Relaxed structures from a DFT study of the reaction Si3H8* → SiH3SiH2* + SiH3* on Si-terminated tetragonal WSi2(112) precovered with 12.9 O per nm²

They can include metastable forms and reference structures, such as a clean host or a free molecule. Learned potentials proposed many of the starting structures, and made any amorphous part.

A slab (O16Si60W24), relaxed in rev-vdW-DF2 with the first 48 atoms held:
100
Lattice="12.8777 0 0 -3.2607 9.6582 0 0 0 27.5" pbc="T T F"
Si 3.079 3.092 6
Si 9.518 3.092 6
Si -0.154 6.311 6
Si 6.285 6.311 6
Si 3.051 9.531 6
Si 9.49 9.531 6
Si 5.51 2.3 6.67
Si 11.949 2.3 6.67
Si 2.276 5.519 6.67
Si 8.715 5.519 6.67
Si -0.957 8.739 6.67
Si 5.482 8.739 6.67
W 1.479 1.485 7.322
W 7.918 1.485 7.322
W 4.685 4.705 7.322
W 11.124 4.705 7.322
W 1.451 7.924 7.322
W 7.89 7.924 7.322
Si 3.887 0.671 7.973
Si 10.326 0.671 7.973
Si 0.654 3.89 7.973
Si 7.093 3.89 7.973
Si 3.86 7.109 7.973
Si 10.299 7.109 7.973
Si 3.085 3.098 8.643
Si 9.524 3.098 8.643
Si -0.148 6.317 8.643
Si 6.29 6.317 8.643
Si 3.057 9.537 8.643
Si 9.496 9.537 8.643
W 5.493 2.283 9.294
W 11.932 2.283 9.294
W 2.26 5.503 9.294
W 8.699 5.503 9.294
W -0.973 8.722 9.294
W 5.465 8.722 9.294
Si 1.462 1.468 9.946
Si 7.901 1.468 9.946
Si 4.668 4.688 9.946
Si 11.107 4.688 9.946
Si 1.435 7.907 9.946
Si 7.874 7.907 9.946
Si 3.893 0.676 10.616
Si 10.332 0.676 10.616
Si 0.66 3.896 10.616
Si 7.099 3.896 10.616
Si 3.866 7.115 10.616
Si 10.304 7.115 10.616
W 9.518 3.093 11.202
W -0.167 6.314 11.211
W 9.486 9.513 11.213
W 3.046 3.093 11.266
W 6.291 6.324 11.274
W 3.077 9.53 11.25
Si 8.738 5.51 11.934
Si -0.942 8.696 11.924
Si 5.459 8.749 11.916
Si 11.877 2.241 12.021
Si 5.475 2.28 12.093
Si 2.217 5.5 12.06
Si 1.395 1.548 12.532
Si 11.226 4.794 12.515
Si 8 1.559 12.582
Si 4.732 4.678 12.577
Si 1.515 7.967 12.565
Si 7.98 8.029 12.747
W 3.903 0.622 13.185
W 10.276 0.719 13.241
W 0.578 3.946 13.228
W 7.181 3.928 13.195
W 3.911 7.11 13.239
W 10.315 7.14 13.177
Si 6.315 6.509 13.816
O 1.821 0.961 14.098
Si 5.412 8.865 14.377
Si 2.857 9.435 14.353
O 9.186 3.865 14.682
O 6.955 5.297 14.704
O -0.021 2.936 14.762
Si 10.029 5.282 14.778
O -2.481 8.239 14.759
Si 4.155 2.378 14.927
O 3.222 6.188 14.881
Si 6.786 2.024 15
O 0.1 7.165 15.024
Si 2.279 4.886 15.104
Si 11.886 1.625 15.182
Si 9.481 2.221 15.173
Si 0.598 8.723 15.246
Si -0.04 5.543 15.259
Si -1.965 9.638 15.372
O 3.152 3.534 15.465
O -1.581 5.22 15.831
O 2.148 8.807 15.799
O 5.459 2.451 15.925
O 8.084 1.971 16.024
O 0.076 0.735 16.104
O 10.748 2.247 16.232
O -0.598 9.381 16.23
O 1.175 5.143 16.324
